Calculated properties

WOBr2I2 in C2/m / HSE06 / average DOS within approximately ±0.4 eV of the Fermi level: 0.087 states/eV per atom
InAg2 in Pnma / PBEsol / cell volume per atom: 18.2 Å³ per atom
NbTaBiAlO8 in P2 / r2SCAN (remark: doubtful: the cell and its end members may not have kept one structure) / energy relative to the composition-weighted average of Bi2TaNbO8 and Al2TaNbO8 in their P2 forms: 96.23 meV atom⁻¹
(110) Pt5TiMg4 surface in P4/mmm, 4.1 Å film / PBEsol / vacuum work function: 4.14 eV
NiCo4Nb in F-43m, Hf at the Nb position, 1 in 4 / mBEEF (remark: doubtful) / total spin magnetic moment of the cell: 23.21 μ_B
Ru2IrCo4 in R3m, (11-20) surface, 3.9 Å film / MACE-MPA-0 (machine-learned potential) / surface formation energy: 2.48 J/m2
TaCu2Al in P4mm, Cd substituting for Al, 1 in 8 / r2SCAN / average DOS within approximately ±0.4 eV of the Fermi level: 0.390 states/eV per atom
alpha-Al2O3 in R-3c / M05-2X / calculated widest gap in the density of states around EF: 11.99 eV / calculated energy gap between occupied and unoccupied states: 11.99 eV [experimental value: band gap = 9.0 eV (α (corundum), approximate value)]
HfBa2S4 in P21/m, neutral Hf on the Ba site (6-fold site), 28-atom cell, from the pure elements / PBEsol / energy of formation: 3.96 eV
Ti4RhAg in P4/mmm, (110) surface, 4.2 Å film / PBEsol / average DOS within approximately ±0.2 eV of the Fermi level: 1.671 states/eV per atom
InCuLa in P-62m / MACE-MPA-0 (machine-learned potential) / ΔEf: -0.40 eV per atom
Ti5TaC5 in P-1, neutral C vacancy (site 3 of 3), 33-atom cell / HSE06 / average DOS within approximately ±0.4 eV of the Fermi level: 0.271 states/eV per atom